DFT results

An In atom (with a share of the trapped electrons; neighbours O at 2.17, 2.28 and 2.34 Å; nearest metal In at 2.97 Å; 3.02 Å from the defect) at interstitial H (charge -1; as a hydroxyl; nearest metals Ga at 2.5 Å, Ga at 2.5 Å, Ga at 2.8 Å, Ga at 2.9 Å and In at 3.0 Å) in amorphous-phase InGaZnO4 was studied in HSE06 ΔSCF on r²SCAN geometries (remark: not checked against measurements; a learned potential made the glass; metals trap two of the electrons, and in HSE06 such forms are almost never as stable as charge +1; includes a lasting rearrangement of the glass; without the cell's charged background, about 0.2 eV higher per unit of positive charge), where its core-level In 3d binding-energy shift (relative to its element's mean in the defect-free film) equals -0.09 eV.